Simulation summary

DFT-LDA gives rock-salt vanadium(IV) carbide (+1.6% biaxial (001) strain at constant perpendicular cell length) a mean density of states in a window of roughly ±0.2 eV centred on EF of 0.580 states/eV per atom and an average band velocity magnitude at EF of 4.561 10⁵ m/s.

DFT (PBE) predicts that Al3YSc2O9 (space group Cmmm, No. 65) (at a pressure of 6 GPa) has a distance from Al to its farthest first-shell neighbor of 1.845 Å and a ΔV/V of -3.076 %.